First-principles data

formula & symmetry & case & method & theoretical energy band gap [eV] \\
\hline
BaCu2O2 & I41/amd & +2% uniaxial strain along [100], other dimensions held & DFT (LDA) & 1.32 \\